Computed values

According to DFT-r2SCAN, Pd3HgH [No. 221] has a formation enthalpy of -0.20 eV atom⁻¹.
According to r2SCAN+rVV10, Y3Se4 [No. 12] has a formation enthalpy of -2.12 eV atom⁻¹.
According to r2SCAN+rVV10, KGdAu2Sb2 [No. 164] has a formation enthalpy of -0.77 eV atom⁻¹.
According to DFT-r2SCAN, RbIn4 [No. 139] has a formation enthalpy of -0.24 eV atom⁻¹.
According to DFT-r2SCAN, osarsite (OsAsS) [No. 14] has a formation enthalpy of -0.44 eV atom⁻¹.
At the r2SCAN+rVV10 level, C8H12O3 [No. 2] shows a formation enthalpy of -0.29 eV atom⁻¹.
According to r2SCAN+U, Na4BaCu3F12 [No. 204] has a formation enthalpy of -2.67 eV atom⁻¹.
At the DFT-r2SCAN level, CaTa2O(P4O13)(P2O7) [C2/m] shows a formation enthalpy of -2.64 eV atom⁻¹.
At the r2SCAN+rVV10 level, BaLa5Sb6 [No. 12] shows a formation enthalpy of -1.41 eV atom⁻¹.
According to DFT-r2SCAN, Sc6Ge2SbSe3 [No. 12] has a formation enthalpy of -1.45 eV atom⁻¹.
According to r2SCAN+rVV10, Tm2SiI2 [R-3m] has a formation enthalpy of -1.31 eV atom⁻¹.
According to DFT-r2SCAN, LiYb2OsO6 [No. 14] has a formation enthalpy of -2.51 eV atom⁻¹.
According to DFT-r2SCAN, Nb11W5 [No. 221] has a formation enthalpy of -0.02 eV atom⁻¹.
At the r2SCAN+rVV10 level, K3CeNp3S8 [No. 166] shows a formation enthalpy of -1.97 eV atom⁻¹.
At the DFT-r2SCAN level, MnAl5 [No. 140] shows a formation enthalpy of -0.07 eV atom⁻¹.
According to DFT-r2SCAN, Sc2Mn4Si5 [Ibam] has a formation enthalpy of -0.55 eV atom⁻¹.